DFT results

3.0 HF/nm² adsorbed on hydroxylated monoclinic ZrO2(-111) with an initial bridging-OH coverage of 4.5 nm⁻², removal of one surface atom as ZrF4(g), 1.33 nm² cell; RPBE//r2SCAN+rVV10 (remark: not checked against measurements; a rebuilt layer, which a real surface needn't reach; an upper bound); removal energy of the most easily removed site found, with surface species providing any ligands 4.06 eV
silicon (100) surface, initially bare with p(2×2) buckled dimers, with 3.4 × 10¹⁴ Br atoms/cm² adsorbed, removal of one surface atom as SiBr2(g), 1.18 nm² cell; RPBE//r2SCAN+rVV10 (remark: not checked against measurements; an upper bound); removal energy of the most easily removed site found, with surface species providing any ligands 4.13 eV
initially bare wurtzite ZnO(10-10), after adsorbing 1.5 HCl per nm², removal of one surface atom as ZnCl2(g), 1.34 nm² cell; RPBE//r2SCAN+rVV10 (remark: not checked against measurements; an upper bound); removal energy of the most easily removed site found, with surface species providing any ligands 2.01 eV
initially bare α-Al2O3(0001) slab carrying 10.2 adsorbed HCl per nm², removal of one surface atom as AlCl3(g), 1.37 nm² cell; rev-vdW-DF2//r2SCAN+rVV10 (remark: not checked against measurements; a rebuilt layer, which a real surface needn't reach; an upper bound); removal energy of the most easily removed site found, with surface species providing any ligands 1.09 eV
Cu(110) + 16.7 F/nm² (adsorbed on the bare surface), removal of one surface atom as CuF(g), 0.72 nm² cell; rev-vdW-DF2//r2SCAN+rVV10 (remark: not checked against measurements; a rebuilt layer, which a real surface needn't reach; an upper bound); removal energy of the most easily removed site found, with surface species providing any ligands 3.00 eV
rearranged fluorinated β-Ga2O3(010) (terminal F and μ-F) + 2.9 adsorbed HF/nm², removal of one surface atom as H2O(g), 1.37 nm² cell; rev-vdW-DF2//r2SCAN+rVV10 (remark: not checked against measurements; a rebuilt layer, which a real surface needn't reach; an upper bound); removal energy of the most easily removed site found, with surface species providing any ligands 1.43 eV
initially bare AlN(10-10), after replacing 3.2 N per nm² by 3 Br each, removal of one surface atom as AlBr3(g), 0.93 nm² cell; HSE06//r2SCAN+rVV10 (remark: not checked against measurements; a rebuilt layer, which a real surface needn't reach; an upper bound); removal energy of the most easily removed site found, with surface species providing any ligands 1.97 eV
4H-SiC(0001), with one H on each top Si atom, after adsorbing 2.0 O per nm², removal of one surface atom as Si(g), 0.98 nm² cell; r2SCAN+rVV10 (remark: not checked against measurements; a rebuilt layer, which a real surface needn't reach; an upper bound; on the hexagonally stacked one of this polytype's two terraces); removal energy of the most easily removed site found, with surface species providing any ligands 11.68 eV